First-principles data

At the r2SCAN level, tetragonal Hf4IrCu (space group P4/mmm) shows a mean Bader atomic volume of hafnium of 17.1 Å^3, a mean Bader atomic volume of iridium of 23.6 Å^3 and a mean Bader atomic volume of copper of 19.0 Å^3.

At the r2SCAN level, monoclinic La2RhCuAu (space group P21/m) shows a mean Bader atomic volume of lanthanum of 23.1 Å^3, a mean Bader atomic volume of rhodium of 23.9 Å^3, a mean Bader atomic volume of copper of 16.0 Å^3 and a mean Bader atomic volume of gold of 30.0 Å^3.

According to r2SCAN, triclinic Li8Rh4O11 (space group P1) has a mean Bader atomic volume of lithium of 2.9 Å^3, a mean Bader atomic volume of rhodium of 12.5 Å^3 and a mean Bader atomic volume of oxygen of 12.5 Å^3.

According to r2SCAN, TiRh4Zn2Ge (space group P4/mmm) has a mean Bader atomic volume of titanium of 9.0 Å^3, a mean Bader atomic volume of rhodium of 16.6 Å^3, a mean Bader atomic volume of zinc of 10.6 Å^3 and a mean Bader atomic volume of germanium of 12.3 Å^3.